DFT results

## A15 vanadium-gallium
PBE results
maximum local magnetic moment: 0.17 μ_B
magnetic polarization J: 0.15 T
abs((N_↑ − N_↓)/(N_↑ + N_↓)) at E$_F$: 8 %
energy advantage of parallel spin alignment over the best alternative arrangement: 1 meV per magnetic atom

## Sr$_2$FeSiO$_6$ (space group Fm$\bar{3}$m)
r2SCAN+U results
maximum local magnetic moment: 4.00 μ_B
magnetic polarization J: 0.63 T
abs((N_↑ − N_↓)/(N_↑ + N_↓)) at E$_F$: 100 %
energy advantage of parallel spin alignment over the best alternative arrangement: 65 meV per magnetic atom

## Li$_3$Sr$_2$MnN$_4$ (space group C2/c)
r²SCAN results
maximum local magnetic moment: 1.51 μ_B
magnetic polarization J: 0.00 T
energy advantage of parallel spin alignment over the best alternative arrangement: -9 meV per magnetic atom

## Fe$_2$(OH)$_2$F$_4$·3H$_2$O (space group C2)
r2SCAN+U+rVV10 results
maximum local magnetic moment: 4.02 μ_B
magnetic polarization J: 0.00 T
energy advantage of parallel spin alignment over the best alternative arrangement: -61 meV per magnetic atom